β-Si$_{3}$N$_{4}$(0001) with 6.0 NH$_{2}$ and 6.0 NH per nm², after replacing 6.0 NH$_{2}$ per nm² by Br, reaction NH2(surface) + HBr(g) → Br(surface) + NH3(g), cell area 1.50 nm² by rev-vdW-DF2//r²SCAN+rVV10 (remark: not checked against measurements) => avg. reaction energy, zero to current coverage -0.28 eV, coverage-averaged reaction energy, 4.0 nm⁻² → this coverage -0.15 eV
monoclinic HfO$_{2}$ in P2$_{1}$/c, Cr$_{\mathrm{Hf}}$, charge 0, spin 1, about C1 symmetry, nucleus: O with 1 Cr at 2.06 Å and 3 Hf at 2.17 to 2.26 Å, 2.06 Å from the atom with the most spin by r²SCAN on HSE06 geometries => ¹⁷O C$_{Q}$ -2.07 MHz, net unpaired spin inside the atomic Voronoi polyhedron -0.013 electrons
elementary step MoH* + H* → Mo* + H$_{2}$* on Mo$_{3}$Si(110) with Si termination by rev-vdW-DF2 (remark: this method puts whole depositions too far uphill) => reaction energy at infinite separation of the adsorbed species 0.11 eV
substitutional Mn on Al sites at the Σ3 (112)[1$\bar{1}$0] STGB in CsCl-structured NiAl, number of solute atoms per unit GB area = 1.24 nm⁻² by LDA => Mn impurity moment 3.14 Bohr magnetons
an isolated pair of neutral Br and Pb atoms, lowest electronic state found, positive if the Pb end is positive by scalar-relativistic r²SCAN => dipole moment at a separation of 2.4 Å 2.02 D
clean W(110), C atom (bonded to 3 H and N; one of 4 alike) of intact adsorbed SiMe2(NMe2)2, surface coverage 0.88 nm⁻² by r²SCAN+rVV10 (remark: at best metastable, as a reacted form is lower) => smallest bond length d(C–H) 1.09 Å, C-H bond length (max) 1.10 Å, r(C-N) 1.49 Å, vertical distance above the highest heavy atom of the adsorbate-free surface 3.0 Å
*OH → *H + *O on Ru(0001), O precoverage 11.8 atoms/nm², A = 1.02 nm² by rev-vdW-DF2 (remark: this method missed its lab check on clean surfaces' barriers; the layer rearranges into a higher form than its reference, and a lower one may exist) => reaction barrier measured from the adsorbed reactant 1.37 eV, activation barrier for the back reaction starting from separately adsorbed products 0.98 eV, difference in gas-referenced transition-state energy between the covered and clean surfaces (covered − clean) 1.01 eV
Si dangling bond (backed by three Si) near the interface of HfO2/SiO2 on Si(001) (model 2), depth 0.6 Å in the Si, lower (001) face against SiO$_{2}$, interface 4 by HISS (remark: one site in one model; shallow levels aren't counted) => thermodynamically stable charge state with the Fermi level at the Si valence band maximum 0.00 e, q(E$_{F}$ = E$_{C}$), Si -1 e
rutile phase of TiO$_{2}$, (110) film strained 25% of the way to the lattice of RuO2, space group Cmmm, the ideal rutile cell's axes a ≤ b by LDA (remark: not checked against measurements) => lattice parameter along the a axis 4.526 Å, cell length b 4.526 Å, lattice constant c 2.959 Å, V/f.u. 30.30 Å3, max(abs(α − 90°), abs(β − 90°), abs(γ − 90°)) 0.1 deg
AlHF(a) → AlH(a) + F(a) on CoAl(110)-Al/Co by harmonic transition-state theory on optB88-vdW//rev-vdW-DF2 (remark: the same calculation in rev-vdW-DF2 missed its lab check on barriers) => log10(k$_{f}$/s⁻¹) at 200 °C -2.6, log10(k$_{f}$/s⁻¹) at 300 °C 0.1, log10(k$_{f}$/s⁻¹) at 400 °C 1.9, log10 of the reverse reaction rate per site in s⁻¹ at unit coverages and 300 °C 12.0
tungsten adatom on a free-standing trigonal-prismatic (2H) MoTe$_{2}$ monolayer by r²SCAN+rVV10 (remark: the same atoms are lower as another defect; not checked against measurements) => binding energy of the free neutral atom to the sheet (positive if bound) 1.65 eV
bulk solid AgCl in Fm-3m, etch reaction AgCl(s) + CF3COOH(g) → Ag(CF3COO)(g) + HCl(g) by ωB97M-V//r²SCAN+rVV10 (remark: only r2SCAN+rVV10 has a lab check's verdict) => energy of the overall reaction per atom removed 2.77 eV
a stack of HfO2/SiO2 on Si0.75Ge0.25(001) strained to Si, interface 2, the first interface of SiO2 with HfO2 by r2SCAN (remark: one small model of the interface; the alloy is an ordered stand-in; the same calculation in HSE06 missed its lab check) => ΔE$_{V}$, E$_{V}$(a-SiO$_{2}$) − E$_{V}$(a-HfO$_{2}$) -0.23 eV, height of the amorphous HfO$_{2}$ conduction band edge above that of amorphous SiO$_{2}$ -1.69 eV
fluorinated m-ZrO$_{2}$($\bar{1}$11), F areal density 18.0 × 10¹⁴ cm⁻², reaction Zr* + 4 F* + SiH4(g) → Zr vacancy + ZrHF3(g) + SiH3F(g) at a top Zr atom (originally bonded to already come out onto the surface, 6.4 Å from its site, and has 6 F), for a reconstructed variant of the surface, lateral cell area 1.33 nm² by r²SCAN+rVV10 (remark: this method missed its lab check on which materials etch; the surface has many rebuilt forms, and lower ones may exist; the surface is metastable, as it has a lower form) => energy of the overall reaction per atom removed 3.62 eV
amorphous In-Ga-Zn-O (In:Ga:Zn = 1:1:4), O atom (bonded to 1 Ga and 3 Zn; 3.12 Å from the defect) at an O vacancy holding one H (charge +1; as H on metal; the missing O was bonded to 1 In and 3 Zn; nearest metals Zn at 1.9 Å, Zn at 1.9 Å, Zn at 1.9 Å, In at 2.4 Å and Zn at 3.4 Å) by r2SCAN (remark: such values missed their lab check; a learned potential made the glass) => ¹⁷O quadrupolar coupling constant C_Q 2.46 MHz, EFG asymmetry parameter η 0.89
rhombohedral YOF in R-3m, Si on F's site by HSE06 (remark: a charge may not be stable; the host's gap may be too narrow) => (2-/-) charge transition level above the VBM 5.46 eV, (2-/-) charge transition level below the CBM 1.17 eV, (3-/2-) charge transition level above the VBM 5.63 eV, (3-/2-) charge transition level below the CBM 1.00 eV